Simulation summary

## Ag2IBr (I-42d)
r²SCAN+rVV10 results
energy of formation: -0.30 eV per atom

## Ru4Os5Ga3Al3Si9 (P-1)
DFT (PBEsol) results
energy of formation: -0.55 eV per atom

## Ba2InUS6 (Pmn21)
r2SCAN meta-GGA results
energy of formation: -1.78 eV per atom

## (NO)(BF4) (Pnma)
r²SCAN+rVV10 results
energy of formation: -2.07 eV per atom

## RuZn5 (I4)
r2SCAN meta-GGA results
energy of formation: -0.15 eV per atom

## Ta2Ir2InSb (I-42d)
r2SCAN meta-GGA results
energy of formation: -0.56 eV per atom

## Nb8Mo6O7 (P4/mmm)
r2SCAN meta-GGA results
energy of formation: -1.44 eV per atom

## WMo2O6 (P-31m)
r²SCAN+U results
energy of formation: -2.08 eV per atom